First-principles data

W_ad on Si/W-terminated C11b-WSi2(110) (ideal cut) was studied in r2SCAN + transition-state theory with r2SCAN vibrations (remark: this method missed its lab check on pure metals' adatoms; its lowest form is W on Si's site plus Si adatom; uses lower magnetic states in which it wasn't relaxed; this ideal face wouldn't be stable in equilibrium), where its log10 of the defect's own diffusion coefficient in cm²/s at 300 °C (across [-110]) equals -22.5.

Within PBEsol + transition-state theory with r2SCAN vibrations, the Si vacancy on Si-terminated MnP-type PdSi(001) (ideal cut, lowest-energy termination) (remark: the same calculation in r2SCAN missed its lab check on pure metals' adatoms; its lowest form is 2 × Si vacancy plus Si adatom; a lower path may exist; a lower form of the defect may exist; may depend on the cell's size; may not be converged with the cell's size; this ideal face wouldn't be stable in equilibrium) is found to have a log10 of the defect's own diffusion coefficient in cm²/s at 300 °C (along [010]) of -12.5.

Within r2SCAN + transition-state theory with r2SCAN vibrations, a molybdenum self-interstitial in MoSi2 [I4/mmm] (remark: this method missed its lab check on diffusion in compounds; its lowest form is Mo on Si's site plus Si interstitial; a lower path may exist) is found to have a log10 of the defect's own diffusion coefficient in cm²/s at 300 °C (along c) of -24.1.

the Ti vacancy on Si/Ti-terminated C54 TiSi2(100) (ideal cut, with a the shortest axis and c the longest) was studied in RPBE + transition-state theory with r2SCAN vibrations (remark: the same calculation in r2SCAN missed its lab check on pure metals' adatoms; a lower path may exist; may depend on the cell's size; may not be converged with the cell's size; this ideal face wouldn't be stable in equilibrium), where its log10 of the defect's own diffusion coefficient in cm²/s at 300 °C (along [0-11]) equals -10.3.